Simulation summary

Task: estimate the r²SCAN result for TaV6Sn2Ge4 [P6/mmm].
Answer: density ρ 8.15 g cm⁻³, E_coh 4.75 eV/atom and Fermi-level density of states 0.572 per eV per atom

Task: estimate the r²SCAN result for Nb4NiSi [P4/mcc].
Answer: density ρ 7.96 g cm⁻³, decomposition energy (negative if stable) 41 meV atom⁻¹, E_coh 6.24 eV/atom and Fermi-level density of states 0.85 per eV per atom

Task: estimate the r2SCAN+U result for PbFe2O4 [P6322].
Answer: density ρ 5.91 g cm⁻³

Task: estimate the r²SCAN result for C15b AuBe5.
Answer: density ρ 7.09 g cm⁻³, decomposition energy (negative if stable) -8 meV atom⁻¹, E_coh 3.83 eV/atom and Fermi-level density of states 0.15 per eV per atom

Q: What does r2SCAN+rVV10 give for alpha-GeS?
A: The density ρ is 4.12 g cm⁻³, the decomposition energy (negative if stable) is 20 meV atom⁻¹ and the E_coh is 3.85 eV/atom.
Measurements on GeS (Pnma) find a density of 4.24 g/cm³ (orthorhombic) and a cohesive energy of 715 kJ/mol (heats of formation).

Q: What does r²SCAN give for Hf4CuBe2 [Cmmm]?
A: The density ρ is 11.40 g cm⁻³, the decomposition energy (negative if stable) is 167 meV atom⁻¹, the E_coh is 5.26 eV/atom and the Fermi-level density of states is 0.84 per eV per atom.

Q: What does r2SCAN+rVV10 give for K2P3 [Fddd]?
A: The density ρ is 2.03 g cm⁻³, the decomposition energy (negative if stable) is -33 meV atom⁻¹ and the E_coh is 3.06 eV/atom.

Task: estimate the r²SCAN result for Gd3SbO3 [C2/m].
Answer: density ρ 7.88 g cm⁻³, decomposition energy (negative if stable) 14 meV atom⁻¹ and E_coh 6.33 eV/atom